{"formula": "CsZnCl₃", "sg": "Amm2, orthorhombic", "case": "gap: HSE06", "xc": "the Bethe-Salpeter equation (on r²SCAN's bands)", "lowest singlet exciton binding energy from the Bethe–Salpeter equation [eV]": 0.738, "energy of the first bright exciton relative to the lowest singlet exciton [meV]": 0.000, "total oscillator strength per unit volume of the lowest-energy bright exciton [per nm³]": 0.74, "oscillator strength of the first bright exciton along its strongest polarization direction [per nm³]": 2.2, "exciton singlet–triplet splitting [meV]": 265.0}